{"compound": "clean Mo(110)", "system": "C atom (in C6H5S; bonded to H and 2 C, and to Mo of the surface; C-C 1.43 to 1.46 Å, C-surface Mo 2.23 Å; one of 2 alike) of reacted PhSH (split into C6H5S (on Mo) and H (on Mo)), coverage 0.89 per nm²", "method": "PBEsol ΔSCF on r²SCAN+rVV10 geometries", "remark": "not checked against measurements; other products may be lower", "core-level C 1s binding-energy shift (relative to C bonded to H and 2 C in gaseous PhSH, C-C 1.39 Å, the higher in binding energy of 2 such, after adding the adsorbate-free surface's work function) [eV]": -1.56}